compound; space group; case; functional; remark; result
Co2Zr2TaN5; No. 1; -; r²SCAN+rVV10; -; volume 10.9 Å³ per atom
BaSbTe3; No. 19; -; HSEsol; -; formation energy -0.90 eV per atom
Mn2Co4SiAs; P4/mmm; (001) surface; r2SCAN meta-GGA; -; surface energy 1.96 J/m²
SbAs; No. 53; start: HSE06; G0W0@HSE06 with spin-orbit coupling; -; "margin of the class by G0W0 0.87 eV; inversion energy by G0W0 (negative if inverted) -0.87 eV; lasting inversion energy by G0W0 -0.87 eV"
Fe7Co3Al10; No. 10; (001) slab; r2SCAN meta-GGA; -; surface energy 2.40 J/m²
Y2Mn3Ge; No. 166; (01-15) slab; r2SCAN meta-GGA; -; work function 3.33 eV
Au4ZnGa7; No. 215; (211) slab; r2SCAN meta-GGA; -; surface energy 0.90 J/m²
Cr3Fe3Si2P; No. 189; -; r2SCAN meta-GGA; -; volume 12.0 Å³ per atom
AuSbO2; P1; -; r²SCAN+rVV10; -; volume 14.1 Å³ per atom
Cr14Ni3Al4B14; No. 65; -; r2SCAN meta-GGA; -; magnetic moment 0.00 μB per atom
La3Mn2N6; No. 139; -; DFT (PBEsol); -; "shear modulus 78 GPa; Young's modulus 202 GPa"
ScVWO7; No. 166; -; r²SCAN+rVV10; -; magnetic moment 0.00 μB per atom
SrSnO; No. 11; -; r2SCAN meta-GGA; -; volume 23.7 Å³ per atom
Al2BN3; Pm; -; r2SCAN meta-GGA; -; magnetic moment 0.00 μB per atom
MgSb5; No. 12; -; r²SCAN+rVV10; -; magnetic moment 0.00 μB per atom
ScGe; No. 63; -; r2SCAN meta-GGA; -; bulk modulus 97 GPa
Y2Ge; Pnma; -; r2SCAN meta-GGA; -; "density 5.34 g/cm³; energy above competing phases 60 meV/atom; cohesive energy 4.80 eV/atom; states at Fermi level 0.36 per eV per atom"
Ca2RuO5; C2/c; -; r2SCAN meta-GGA; the magnetic order is undecided; "largest atomic moment 0.98 μB; magnetisation 0.23 T; size of the spin polarisation at Fermi level 100 %; lead of parallel spins over the best other order 3 meV per magnetic atom"
Sc2GaTiO6; No. 33; -; HSE06 hybrid DFT; the magnetic order is undecided; magnetic moment 0.10 μB per atom
SrCdHf2O6; No. 63; -; G0W0@r²SCAN; -; calculated excess of the least direct gap over the band gap by G0W0, before the exciton 0.00 eV
MnScTiO5; No. 62; -; r²SCAN+U; -; formation energy -3.06 eV per atom
Mn4CoGa; P42/mmc; (110) surface; r2SCAN meta-GGA; -; work function 4.51 eV
Co2Si; No. 140; (101) slab; r2SCAN meta-GGA; -; surface energy 2.06 J/m²
MnSO3; No. 148; -; r²SCAN+U; -; bulk modulus 68 GPa